Within MACE-MPA-0 (machine-learned potential), the (001) surface of G-phase MnAl<sub>12</sub> (7.4 Å film) is found to have a surface formation energy of 1.11 J m⁻².

Within MACE-MPA-0 (machine-learned potential), the (10-11) surface of rhombohedral Ni<sub>3</sub>S<sub>2</sub> (4.1 Å film) is found to have a surface formation energy of 0.79 J m⁻².

Within PET-OMAD-S (machine-learned potential), the (100) surface of Ba3SrBi2 (Immm) (5.3 Å film) is found to have a surface formation energy of 0.23 J m⁻².

Within PET-OMat-S (machine-learned potential), the (010) surface of HfTiN (Cmmm) (15.0 Å film) is found to have a surface formation energy of 2.22 J m⁻².

The (001) surface of Fe<sub>2</sub>CoO<sub>3</sub> (I4/mmm) (19.0 Å film) was studied in PET-OMat-S (machine-learned potential), where its surface formation energy equals 0.68 J m⁻².

Within PET-MAD-S 1.6 (machine-learned potential), the (110) surface of CrB-type YGe (12.0 Å film) is found to have a surface formation energy of 1.68 J m⁻².

Within DFT (LDA), the (0001) surface of rhombohedral Bi (R-3m) (3.9 Å film) (remark: doubtful: it includes the strain energy of another functional's geometry) is found to have a surface formation energy of 0.28 J m⁻². In the lab, Bi (phase not stated) shows a mean surface energy of 0.55 J/m² (523 K).

Within DFT-PBEsol, the (11-20) surface of ZnSnCTe (R3m) (5.7 Å film) is found to have a surface formation energy of 0.40 J m⁻².

Within DFT-PBEsol, the (010) surface of M'-YTaO4 (P2/c) (10.8 Å film) is found to have a surface formation energy of 0.74 J m⁻².

The (100) surface of SrAgSeF (P4/nmm) (8.4 Å film) was studied in DFT-PBE, where its surface formation energy equals 0.58 J m⁻².

Within DFT-PBE, the (001) surface of C54 TiGe2 (Fddd) (13.2 Å film) is found to have a surface formation energy of 1.50 J m⁻².

The (001) surface of PdNi (C2/m) (17.3 Å film) was studied in DFT (LDA) (remark: doubtful: it includes the strain energy of another functional's geometry), where its surface formation energy equals 2.44 J m⁻².

The (010) surface of CoNiSi<sub>2</sub> (Pmn2<sub>1</sub>) (5.2 Å film) was studied in MACE-MPA-0 (machine-learned potential), where its surface formation energy equals 2.17 J m⁻².

The (100) surface of monoclinic Ga<sub>2</sub>O<sub>3</sub> (11.9 Å film) was studied in PBE+D3(BJ) (remark: doubtful: it includes the strain energy of another functional's geometry), where its surface formation energy equals 0.85 J m⁻².

Within DFT-PBE, the (110) surface of RuNiAl<sub>2</sub> (P4/mmm) (10.5 Å film) (remark: doubtful: it includes the strain energy of another functional's geometry) is found to have a surface formation energy of 1.92 J m⁻².

Within DFT (LDA), the (010) surface of K<sub>2</sub>PdO<sub>2</sub> (Immm) (10.5 Å film) (remark: doubtful: it includes the strain energy of another functional's geometry) is found to have a surface formation energy of 0.63 J m⁻².

Within DFT-PBE, the (11-20) surface of CuZn (R-3m) (6.6 Å film) (remark: doubtful: it includes the strain energy of another functional's geometry) is found to have a surface formation energy of 1.21 J m⁻².

The (11-20) surface of ordered Cd<sub>0.5</sub>Zn<sub>0.5</sub>Te (R3m) (9.0 Å film) was studied in PBEsol+D3(BJ) (remark: doubtful: it includes the strain energy of another functional's geometry), where its surface formation energy equals 0.47 J m⁻².

The (0001) surface of YGa3 (P63/mmc) (9.0 Å film) was studied in DFT-PBEsol, where its surface formation energy equals 1.18 J m⁻².

Within DFT-PBE, the (010) surface of Ta<sub>2</sub>O<sub>5</sub> (Pmmn) (13.0 Å film) is found to have a surface formation energy of 0.67 J m⁻².

The (010) surface of AlGa<sub>2</sub>B<sub>3</sub>N<sub>6</sub> (Cm) (8.6 Å film) was studied in SCAN (remark: doubtful: it includes the strain energy of another functional's geometry), where its surface formation energy equals 0.10 J m⁻².

Within DFT-PBE, the (0001) surface of GdH<sub>3</sub>O<sub>3</sub> (P6<sub>3</sub>/m) (7.2 Å film) is found to have a surface formation energy of 0.47 J m⁻².

Within DFT-PBE, the (0001) surface of hexagonal La<sub>2</sub>O<sub>3</sub> (P-3m1) (6.2 Å film) is found to have a surface formation energy of 0.64 J m⁻².

Within PET-OMat-S (machine-learned potential), the (10-10) surface of AuCuSb<sub>2</sub> (P-3m1) (14.8 Å film) is found to have a surface formation energy of 0.36 J m⁻².

Within SevenNet-0 (machine-learned potential), the (001) surface of MoCrSi<sub>2</sub> (P2<sub>1</sub>) (14.1 Å film) is found to have a surface formation energy of 1.68 J m⁻².

Within DFT-PBEsol, the (10-10) surface of Mo<sub>3</sub>CP<sub>2</sub> (R32) (7.8 Å film) is found to have a surface formation energy of 2.55 J m⁻².

Within DFT-PBEsol, the (001) surface of MnP-type PdSn (9.4 Å film) is found to have a surface formation energy of 1.17 J m⁻².

Within DFT (LDA), the (010) surface of CoNiGeSi (P2<sub>1</sub>/m) (4.9 Å film) (remark: doubtful: it includes the strain energy of another functional's geometry) is found to have a surface formation energy of 2.16 J m⁻².

Within DFT (LDA), the (110) surface of B1 RbBr (14.9 Å film) (remark: doubtful: it includes the strain energy of another functional's geometry) is found to have a surface formation energy of 0.26 J m⁻².

The (001) surface of NiB (Cmcm) (10.4 Å film) was studied in MACE-MPA-0 (machine-learned potential), where its surface formation energy equals 2.83 J m⁻².

Within DFT-PBEsol, the (010) surface of monoclinic KO<sub>3</sub>Cl (P2<sub>1</sub>/m) (11.2 Å film) is found to have a surface formation energy of 0.18 J m⁻².

Within PET-OMat-S (machine-learned potential), the (110) surface of SnGeSe2 (Cmc21) (12.5 Å film) is found to have a surface formation energy of 0.18 J m⁻².